crystal & symmetry & system & method & remark & result \\
\hline
Co & P63/mmc & pure shear stress on the (0001) plane in the [2-1-10] direction & RPBE & past the first instability in PBEsol & Cauchy shear stress τ under 12.2% shear deformation 7.80 GPa; Cauchy shear stress τ under 14% shear deformation 8.04 GPa; Cauchy shear stress τ under 15.8% shear deformation 7.89 GPa; Cauchy shear stress τ under 17.5% shear deformation 7.34 GPa \\
Si on C's site near the interface of nitrided SiO2 on the polar faces of 4H-SiC & - & 0.7 Å into the 4H-SiC from interface 1, the Si face, (0001), of 4H-SiC against nitrided SiO2, at a site bonded to 4 Si, Fermi level at the VBM of 4H-SiC, against Si and graphite & DFT-r2SCAN & one site in one model; includes a wider rearrangement of the stack; not checked against measurements & ΔHf (q = +2) 2.43 eV; ΔHf (q = +1) 2.02 eV; ΔHf (q = 0) 3.02 eV \\
corundum (Al2O3) & - & point defect Pt_i, M_tot = 1 μ_B at q = -1, M_tot = 0 μ_B at q = -2, metastable state at q = -1 & DD-r2SCAN & one charge is never the lowest (negative U); such values missed their lab check & E_rel (q = -1, from the q = -2 geometry) 1.90 eV; E_rel (q = -2, from the q = -1 geometry) 2.62 eV \\
Al & Fm-3m & randomly placed Rh atoms on Al sites, 2.9 per 100 lattice sites & DFT-PBEsol & - & atomic RMSD from ideal lattice sites 0.06 angstrom; largest principal strain against the perfect crystal at equal volume, in any cell, uncertain by up to 2 points 0.7 % \\
α-phase PdCl2(110) & - & ligand transfer Cl* + Zn(C2H5)2 → C2H5* + ZnCl(C2H5), which hands C2H5 to a top Pd atom (originally bonded to 4 Cl), cell area 1.55 nm² & r2SCAN+rVV10 & - & net Bader charge on the reacting Pd atom at the saddle point 0.65 e; net Bader charge on the reacting Cl atom at the saddle point -0.47 e; net Bader charge on the reacting Zn atom at the saddle point 0.82 e; net Bader charge on the reacting C atom at the saddle point -0.31 e \\
ordered Mg0.75Cd0.25Te & P-43m & point defect Ca_Cd, alloy with ordered site occupancies & DFT-HSE06 & - & sole stable charge state 0.00 e \\
aqueous oxidation of the Ge-Ge bond of GeH3-GeH3 (a cluster model of germanium) by H2SO5 & - & concerted oxidation pathway, 3 extra explicit waters, 1 mol L⁻¹ pre-associated etchant & ωB97M-V/SMD//B3LYP-D4 & this method missed its lab check; the change with temperature is unreliable; B3LYP-D4 and ωB97M-V disagree, so the saddle may be misplaced; probably too high, as this functional overestimates saddles with a long O-O bond; ωB97M-V's barriers for Ge and SiGe are far above those from measured etch rates & free energy of activation ΔG_act (80 °C, max. rise from reactants or any prior minimum) 162.0 kJ mol⁻¹; decadic logarithm of the Eyring–Polanyi rate per bond in s⁻¹ at 80 °C with the pre-formed etchant complex at 1 mol dm⁻³ -11.1; free energy of activation ΔG_act (130 °C, max. rise from reactants or any prior minimum) 169.8 kJ mol⁻¹; decadic logarithm of the Eyring–Polanyi rate per bond in s⁻¹ at 130 °C with the pre-formed etchant complex at 1 mol dm⁻³ -9.1 \\
amorphous Ga-Zn oxide (Ga:Zn = 5:1) & - & O atom (bonded to 2 Ga at 1.75 to 1.78 Å), defect-free, quenched sample 5 & DFT-r2SCAN & such values missed their lab check; a learned potential made the glass & ¹⁷O quadrupole coupling C_Q (eQV_zz/h) 5.11 MHz; asymmetry parameter of the nuclear quadrupole interaction 0.69 \\
β-Si3N4(0001) at surface densities of 6.0 Cl nm⁻² and 6.0 NH nm⁻² & - & etch step (*N)SiCl3 + HCl(g) + H2O(g) → *NH + H2O(g) + SiCl4(g) (HCl breaking the last Si-N back bond, with H2O as the proton's relay; once the site has reacted with 2 HCl), in-plane cell area of 1.50 nm² & HSE06-D3(BJ)//r2SCAN+rVV10 with a ωB97M-V cluster correction & r2SCAN+rVV10 missed its lab check on barriers; includes the strain of a crowded layer & activation barrier relative to the adsorbed reactants 1.72 eV; barrier height relative to the separated reactants 1.13 eV; reverse barrier height measured from the adsorbed product state 2.90 eV; overall Ea (max. rise from any state to a later one, incl. desorption) 1.72 eV \\
a free-standing (-111) film of 6 cation layers cut from monoclinic (P21/c) HfO2 & - & bare, doped with 2 N for O and 1 O vacancy per 44 Å² cell, dopants in the middle layers & r2SCAN+rVV10 & not checked against measurements & dopant-induced mean bond-vector change of cation layer 1 (counted from each surface and averaged over both faces) 0.04 angstrom; dopant-induced mean bond-vector change of cation layer 2 (counted from each surface and averaged over both faces) 0.07 angstrom; dopant-induced mean bond-vector change of cation layer 3 (counted from each surface and averaged over both faces) 0.23 angstrom \\
oxidation of the Si-C bond of the cluster Si(OH)F2-CH2SiH3, modelling SiC or SiCO, by aqueous CH₃COOOH & - & 3 extra explicit H2O, [etchant] = 1 M, multistep oxidation pathway & ωB97M-V/SMD//B3LYP-D4 & this method missed its lab check & ΔG(separated reactants → reactant complex) at 25 °C 21.0 kJ mol⁻¹; relative free energy ΔG of the adduct IM1 at 25 °C (separated reactants taken as zero) 53.2 kJ mol⁻¹; Gibbs free energy ΔG at 25 °C of the second transition state, in which the Si–O bond forms and hydrogen is transferred, referenced to infinitely separated reactants 77.6 kJ mol⁻¹; relative Gibbs energy of the adduct INT2 (25 °C, separated reactants as zero) 40.9 kJ mol⁻¹; product-complex free energy at 25 °C, referenced to the free reactants -295.6 kJ mol⁻¹ \\
ScAl & Pm-3m & Hf migration by the vacancy mechanism, on Sc's site, paired with a vacancy of Sc & PBEsol on r2SCAN geometries & not checked against measurements & solute–vacancy binding energy (positive = attractive) 0.05 eV \\
amorphous In-Ga-Zn oxide (In:Ga:Zn = 2:1:1) & - & O atom (bonded to 3 In and 1 Zn; 3.19 Å from the defect) at an O vacancy with one H 3.1 Å away (charge -1; as H on metal; the missing O was bonded to 1 Ga and 2 Zn; the metals nearest to the vacant site are Zn at 1.6 Å, Ga at 1.6 Å, Zn at 2.2 Å, Zn at 2.6 Å and In at 3.3 Å) & LAK on r2SCAN geometries & such values missed their lab check; a learned potential made the glass; the structure isn't a minimum in HSE06; it may ionize in a larger cell; metals trap two of the electrons, and in HSE06 such forms are almost never as stable as charge +1 & ¹⁷O quadrupole coupling C_Q (eQV_zz/h) 4.43 MHz \\
Nb & Im-3m & Nb-site V impurity at the screw dislocation (b = 1/2⟨111⟩), slip vector 1/2⟨111⟩, line sense along ⟨111⟩, one defect per 8.5 Å of dislocation length & DFT-PBEsol & the same calculation in r2SCAN missed its lab check in other metals & binding energy to the dislocation (positive = attractive) 0.04 eV \\
a-Al2O3/a-In3GaZn2O8 stack & - & Zn atom (bonded to 4 O at 1.90 to 2.02 Å; 3.4 Å from the defect's centre; 1.9 Å into the amorphous In3GaZn2O8 from the interface) at an O vacancy with added 2 H (charge +4; 2.3 Å into the amorphous In3GaZn2O8 from the interface) in a stack & PBEsol ΔSCF on HSE06 geometries & atoms' shifts narrowly missed their lab check; one small model of the interface; includes a wider rearrangement of the stack; an unsure alignment; the passivant doesn't stay bonded at the defect; the defect has rebonded away from its first site & Zn 2p chemical shift relative to the same atom in the absence of the defect 0.10 eV; ΔEB^initial(Zn 2p) vs. the same atom without the defect 0.19 eV; screening part of the defect-induced Zn 2p core-level shift (same atom, with vs. without the defect) -0.09 eV \\
initially clean bixbyite In2O3(111) after adsorption of 5.1 HBr/nm² & - & cell area 1.78 nm² & RPBE//r2SCAN+rVV10 & a rebuilt layer, which a real surface needn't reach & vacuum-level shift ΔE_vac from the unmodified surface, with the slab-interior potential as reference 0.88 eV \\